DFT results

compound & symmetry & functional & volume [Å³/atom] \\
\hline
Li2TaO3 & Immm, No. 71 & MACE-MPA-0 (machine-learned potential) & 9.4 \\